Calculated properties

CuPtPSe<sub>2</sub> (Cmc2<sub>1</sub>, no. 36) by HSE (remark: doubtful) → computed smallest direct gap 0.977 eV
Ba3BiO (Pm-3m) by DFT-LDA → density of electronic states g(E) within roughly 0.2 eV on either side of the Fermi level 0.488 states/eV per atom
HgCs<sub>2</sub>Se (Fm-3m, no. 225) by SevenNet-0 (machine-learned potential) → bulk modulus K 15 GPa
MgYNS (R-3m, no. 166) by HSE06+D3(BJ) → average volume per atom 17.2 A^3/atom
GaAgGeSe<sub>4</sub> (I-4, no. 82), on the lattice of AgGaSiSe4 by r²SCAN (remark: without LO-TO splitting) → ω<sub>max</sub>(Γ) 280 cm^-1
Ga<sub>2</sub>Se<sub>2</sub>Te (C2/m, no. 12) by BEEF-vdW → density of electronic states g(E) within roughly 0.4 eV on either side of the Fermi level 0.522 states/eV per atom
ordered Mg<sub>0.6</sub>Zn<sub>0.3</sub>Cd<sub>0.1</sub> (Cm, no. 8) by PET-MAD-S 1.6 (machine-learned potential) (remark: doubtful: the cell and its end members may not have kept one structure) → energy of mixing ΔE<sub>mix</sub> (reference states: Mg<sub>3</sub>Zn<sub>2</sub> and Mg<sub>3</sub>Cd<sub>2</sub>, both in space group Immm) 6.603 meV atom⁻¹
NaAg2InCl6 (R3), -4.5% biaxial strain in the (0001) plane, other dimensions held by r²SCAN → strain energy per atom 28.55 meV atom⁻¹, mean in-plane normal stress in the tension-positive convention -4.643 GPa
PdCoTi<sub>4</sub> (Cmmm, no. 65) by OFR2 → average volume per atom 14.8 A^3/atom
Co<sub>2</sub>LaGe<sub>2</sub> (I4/mmm, no. 139) by GGA-PBEsol → density of electronic states g(E) within roughly 0.2 eV on either side of the Fermi level 0.888 states/eV per atom
RhNbSi (F-43m, no. 216) by LMBJ → directional harmonic mean hole mass ⟨1/m<sub>h</sub>*⟩⁻¹ 0.391 m0
Ag4Li2InGa (P4/mmm) by GGA-PBEsol → Debye temperature Θ<sub>D</sub> from the average sound velocity 247.8 K
InCoSi (P2<sub>1</sub>/m, no. 11), +2% biaxial strain in the (010) plane by DFT-LDA → computed VBM–CBM gap 0.00 eV
aluminium sulphide (Al<sub>2</sub>S<sub>3</sub>) (C2/m, no. 12), -3% biaxial strain in the (001) plane by rVV10 → lowest ω<sub>opt</sub>(Γ) (< 0 if imaginary) 52.28 cm^-1
Al<sub>6</sub>AsSb<sub>5</sub> (Pmm2, no. 25) by PET-MAD-S 1.6 (machine-learned potential) → bulk modulus K 53 GPa
Al<sub>2</sub>SrTe<sub>2</sub>Se<sub>2</sub> (Pnc2, no. 30) by MACE-MPA-0+D3(BJ) (machine-learned potential) → VRH shear modulus G 18.67 GPa, modulus of elasticity (Hill average) 46.40 GPa, largest normal-mode wavenumber at the simulation cell's Brillouin-zone center 385.0 cm^-1, energy of mixing ΔE<sub>mix</sub> (reference states: SrAl<sub>2</sub>Te<sub>4</sub> and SrAl<sub>2</sub>Se<sub>4</sub>, both in space group P4/nbm) 20.95 meV atom⁻¹, polycrystalline Poisson's ratio ν (Hill average) 0.243, longitudinal sound speed in the polycrystalline material 3.503 km s⁻¹
monoclinic indium monoselenide (C2/m, no. 12) by r2SCAN+D3(BJ) → average volume per atom 26.9 A^3/atom
cubic strontium fluoride, +1.5% shear strain between [001] and [110] by r²SCAN → ⟨d<sub>NN</sub>⟩ 2.500 Å, smallest first-neighbour distance of strontium 2.500 Å, d<sub>max</sub> from Sr to its first coordination shell 2.521 Å
Ga<sub>3</sub>BiSe<sub>6</sub> (Pm, no. 6) by rVV10 (remark: without LO-TO splitting) → ω<sub>max</sub>(Γ) 271 cm^-1
IrPt3Rh4 (R-3m), at 1.5 GPa by GGA-PBEsol → lowest ω<sub>opt</sub>(Γ) (< 0 if imaginary) 106.6 cm^-1
PtSnHfSe<sub>6</sub> (R3, no. 146), -2.4% biaxial strain in the (0001) plane by rVV10 → average volume per atom 25.0 A^3/atom
AgY<sub>2</sub>Cd (P4/mmm, no. 123), +1.2% biaxial strain in the (001) plane by r²SCAN → lowest ω<sub>opt</sub>(Γ) (< 0 if imaginary) 74.33 cm^-1
Ga3Al3P2Sb4 (P3m1) by GGA-PBEsol → average volume per atom 25.8 A^3/atom
hexagonal lanthanum(III) oxide (P-3m1, no. 164), +1.8% shear strain between [1-100] and [0001] by r²SCAN → strain energy per atom 1.069 meV atom⁻¹, shearing stress (τ) 1.161 GPa
Ga<sub>2</sub>PdRuTi<sub>2</sub> (P-6m2, no. 187), at 12 GPa by MACE-MPA-0 (machine-learned potential) → lowest ω<sub>opt</sub>(Γ) (< 0 if imaginary) -90.22 cm^-1
Cu<sub>2</sub>RhBa (R-3m, no. 166) by GGA-PBEsol → bulk modulus K 72 GPa
Ga<sub>2</sub>BaSi<sub>2</sub> (P-3m1, no. 164) by SCAN+rVV10 → density of electronic states g(E) within roughly 0.2 eV on either side of the Fermi level 0.189 states/eV per atom
CdSrBaSb<sub>2</sub> (Cm, no. 8) by rMGGAC → average electron effective mass 0.33 m0
GaInSc<sub>3</sub>N<sub>5</sub> (R3m, no. 160) by r²SCAN → crystal density 5.762 g/cm³, ⟨d<sub>NN</sub>⟩ 2.225 Å, unit-cell parameter a 3.186 Å, c lattice constant 38.30 Å, ⟨d<sub>NN</sub>⟩ (Ga site, 6-fold coordination) 2.183 Å
Ga<sub>3</sub>NP<sub>2</sub> (Imm2, no. 44), +1.6% biaxial strain in the (001) plane by DFT-LDA → computed smallest direct gap 0.309 eV
TiRhPdCu (Pmmm) by GGA-PBEsol (remark: without LO-TO splitting) → ω<sub>max</sub>(Γ) 243 cm^-1
InGa4P3As2 (R3m) by GFN1-xTB (tight binding) (remark: without LO-TO splitting) → ω<sub>max</sub>(Γ) 363 cm^-1